First-principles data

Task: estimate the GFN1-xTB (tight binding) result for Zr₂PdS₄ (I4₁/amd) (remark: doubtful).
Answer: calculated gap between the highest occupied and lowest unoccupied levels 0.000 eV

Q: What does PET-OMat-S (machine-learned potential) give for substitutional In on the Ga site in Ga₂Al₂AsSb₃ (P4̄m2) (1/8 substitution)?
A: The substitution energy is 0.13 eV.

Task: estimate the DFT-HSE06 result for a neutral In vacancy (site 2 of 3) in In5AlP6 (C2) (36-atom cell).
Answer: calculated largest gap near EF 1.552 eV and calculated gap between the highest occupied and lowest unoccupied levels 0.000 eV

Task: estimate the MACE-MPA-0 (machine-learned potential) result for Nb₄Mn₅Al(110) (P4/mmm) (film thickness 8.6 Å).
Answer: surface energy 1.89 J m-2

Q: What does rev-vdW-DF2 give for substitutional As on the N site (site 2 of 4) in In₂AlN₃ (R3) (1/24 substitution) (remark: doubtful: it includes the strain energy of another functional's geometry)?
A: The substitution energy is 2.85 eV.

Task: estimate the r²SCAN+rVV10 result for Ca₅Ag₄Zn(101) (P4/mmm) (film thickness 7.2 Å).
Answer: D(E) averaged from about 0.2 eV below to about 0.2 eV above EF 0.591 states/eV per atom

Task: estimate the DFT-HSE06 result for SiSn(100) (Pnnm) (12.0 Å slab, dangling bonds saturated with H).
Answer: z_max − z_min of the non-H nuclei in the slab 10.70 Å and shortest distance between non-H atoms 2.337 Å

Q: What does DFT (LDA) give for a neutral Ir antisite on the B site in Ir₃B₂ (Fdd2) (30-atom supercell)?
A: The D(E) averaged from about 0.4 eV below to about 0.4 eV above EF is 0.580 states/eV per atom.

Q: What does GFN1-xTB (tight binding) give for Ge₃SnSiC₃ (Cm)?
A: The cell volume per atom is 14.9 Å^3/atom.

Task: estimate the DFT-r2SCAN result for P substituting for S (next to 2 Ag and 2 Ga) in AgGa2S3I (Cm) (1 in 15).
Answer: total spin moment per cell 1 Bohr magnetons and maximum local spin moment 0.310 Bohr magnetons

Q: What does DFT-PBEsol give for Hf₂NiSi₂(010) (C2/m) (film thickness 5.8 Å)?
A: The surface energy is 2.62 J m-2.

Task: estimate the HSE12s+SOC result for SrCa₄Au₂(100) (P2₁/m) (film thickness 7.6 Å).
Answer: E_vac − EF 3.03 eV

Task: estimate the MACE-MPA-0 (machine-learned potential) result for a neutral Ru antisite on the Hf site (site 2 of 3) in Hf₅TaRu₆ (Immm) (24 atoms per supercell, pure elements as reference).
Answer: energy of formation 2.48 eV

Q: What does DFT-HSE06 give for CuS2 (R-3m)?
A: The D(E) averaged from about 0.2 eV below to about 0.2 eV above EF is 0.355 states/eV per atom and the Fermi-surface average of vF is 7.240 10⁵ m/s.

Task: estimate the DFT-r2SCAN result for MgZn₃O₄ (Cmcm).
Answer: lattice parameter a 7.796 Å, length of lattice vector b 7.785 Å and unit cell dimension c 6.505 Å

Q: What does MACE-MPA-0 (machine-learned potential) give for Co substituting for Mn in Cu2InMnSe4 (I-42m) (1 in 4)?
A: The substitution energy is 0.95 eV.